Simulation summary

| Formula | Space group | Method | Remark | E_f [eV per atom] |
|---|---|---|---|---|
| zinc antimonide (ZnSb2) | Immm | DFT (PBEsol) | - | 0.11 |
| intermetallic TaNbCrRu | P4mm | r2SCAN meta-GGA | - | -0.22 |
| Na2HgSnCl6 | R3 | vdW-DF2 | - | -1.42 |
| Y2Rh3Si | R-3m | r²SCAN+SOC | - | -1.01 |
| yttrium tin selenide (Y2SnSe) | R-3m | PET-OMat-S (machine-learned potential) | - | -1.26 |
| strontium platinum silicide (SrPt3Si2) | P6/mmm | HSE06 hybrid DFT | - | -0.95 |
| intermetallic TiNbAl2 | Fm-3m | DFT (PBEsol) | - | -0.15 |
| intermetallic ScPt2Zn3 | P6/mmm | vdW-DF-C09 | - | -0.68 |
| scandium niobium tin germanide (Sc4Nb4SnGe3) | I4mm | rev-vdW-DF2 | doubtful: it includes the strain energy of another functional's geometry | -0.55 |
| intermetallic LiZrIrPb | F-43m | PET-OMat-S (machine-learned potential) | - | -0.50 |
| zirconium tin oxide (ZrSnO4) | I4_1md | DFT (PBEsol) | - | -2.56 |
| lithium tin lead bromide (Li2SnPbBr6) | Pm | optB88-vdW | - | -1.41 |
| tantalum nickel silicide (TaNiSi) | P-62m | r2SCAN meta-GGA | - | -0.61 |
| ScLa2Y | P4/mmm | DFT (PBEsol) | - | 0.08 |
| intermetallic NiPt3Al8 | Pm-3m | r2SCAN meta-GGA | - | -0.83 |
| MgZn4SeTe4 | Imm2 | MACE-MPA-0 (machine-learned potential) | - | -0.60 |
| intermetallic TaMoAu | Cmmm | vdW-DF-cx | - | -0.05 |
| ZrSnSe4 | P2/m | r²SCAN+D3(BJ) | - | -0.95 |
| titanium tin oxide (TiSnO4) | I-4m2 | RPA@r²SCAN | - | -2.47 |
| Bi1 Co1 K3 Mg1 O6 | C2 | r²SCAN+rVV10 | doubtful: it includes the strain energy of another functional's geometry | -1.69 |
| Cu2 O5 Sc2 Se2 Sr3 | I4/mmm | r²SCAN+D3(BJ) | - | -2.68 |
| Cs3 F1 O4 Se1 | P-43m | PBEsol+D4 | - | -1.76 |
| AuIrO2 | P63/mmc | DFT-LDA | - | -0.52 |
| barium calcium copper silicide (BaCaCu2Si2) | P-3m1 | r²SCAN+SOC | - | -0.36 |